DFT results

a bilayer of ZrSSe (Se-Zr-S from the bottom) on HfSe2 in AbC BcA stacking, sites lettered from the bottom, anions in capitals, strained to a common lattice / optB86b-vdW (remark: not checked against measurements; sensitive to the choice of valence shells) / E_rel (reference: AbC AbC stacking): 32.98 meV per unit cell / distance from the top atomic plane of the lower layer to the bottom atomic plane of the upper layer: 3.184 Å